With DFT-HSE06, we obtain for the (11-20) surface of AlB3As4 (space group R3m) (3.5 Å film) a computed VBM–CBM gap of 2.23 eV. With DFT-HSE06, we obtain for MoSi3C4 (space group Fmm2) a magnetization M of 0.25 Bohr magnetons per atom. With DFT-PBEsol, we obtain for the neutral point defect Hᵢ in SnSr₂Sb₂ (space group No. 127) (30-atom host supercell) an electronic density of states near the Fermi level (within about 0.4 eV) of 0.474 states/eV per atom. Calculations on a neutral Cr vacancy in Hf2ZrCr2N5 (space group R-3m) (40-atom cell) with DFT-PBEsol (remark: doubtful) yield an avg. 1NN radial relaxation around the defect (+ outward, − inward) of 0.103 Å and a greatest distance moved by any host atom of 0.299 Å. With r2SCAN+SOC, we obtain for Ta₄SiSe₈(001) surface (space group No. 216) (thickness t = 10.3 Å) an ionization energy of 4.47 eV. Calculations on AlPt₆Ta (space group No. 123) with DFT-PBEsol yield an electronic density of states near the Fermi level (within about 0.4 eV) of 0.305 states/eV per atom. With DFT-PBEsol, we obtain for FeMnB₂ (space group No. 38) a wavenumber of the lowest-lying optical phonon at the Brillouin zone centre (negative if imaginary) of 253.7 1/cm. Calculations on the point defect Rh_{Nb} in scheelite NbLaO₄ (sublattice concentration 1/8) with DFT-HSE06 yield a computed energy separation between the highest filled and lowest empty states of 2.735 eV. Calculations on Zn₂CuY₃(101) surface (space group No. 123) (thickness t = 6.6 Å) with SG4 (remark: doubtful: it includes the strain energy of another functional's geometry) yield a surface formation energy of 1.39 J/m^2. With PBEsol+U, we obtain for AlFeLi₂O₄ (space group No. 31) a maximum spin magnetic moment on a single atom of 4.057 μB. With DFT-HSE06, we obtain for the point defect Hg_{B} (site 1 of 5) in MgB₇ (space group No. 74) (sublattice concentration 1/28) (remark: doubtful: it includes the strain energy of another functional's geometry) an energy of substitution of 7.93 eV. With DFT-PBEsol, we obtain for the neutral point defect V_{Mg} (10-fold site) in Co₂La₄Mg₃ (space group No. 10) (36-atom host supercell) an electronic density of states near the Fermi level (within about 0.4 eV) of 0.965 states/eV per atom. With SevenNet-l3i5 (machine-learned potential), we obtain for Cd₃BeS₂Te₂ (space group No. 160) a V/N of 27.7 Å³/atom. Calculations on ordered Sr₀.₇₅Ca₀.₂₅S(110) surface (space group No. 123) (thickness t = 8.8 Å) with DFT-PBEsol yield a surface formation energy of 0.44 J/m^2. Calculations on GaCeO₃(001) surface (space group No. 62) (thickness t = 8.1 Å) with PBEsol+SOC yield a surface formation energy of 1.04 J/m^2. With PET-OMAD-S (machine-learned potential), we obtain for HgK₂Cs₂Sb₂(11-20) surface (space group No. 166) (thickness t = 6.1 Å) a surface formation energy of 0.16 J/m^2.